With AM05, we obtain for Hg on the Ag site (Hg(Ag)) (8-fold site) in CuAg2AsO4 (#1) (1 out of 10) (remark: doubtful: a missing or small moment may come from starting with too little spin, or none) a net spin moment of the cell of 0.000 μB and a largest spin moment on one atom of 0.000 μB.
Calculations on Sb on the Se site (Sb(Se)) (site 1 of 3) in Cu2MgSiSe4 (#31) (1 out of 16) with DFT-PBEsol (remark: doubtful: the moment doesn't fit the electron count, so bands are partly filled on this k-mesh) yield a net spin moment of the cell of 0.636 μB and a largest spin moment on one atom of 0.093 μB.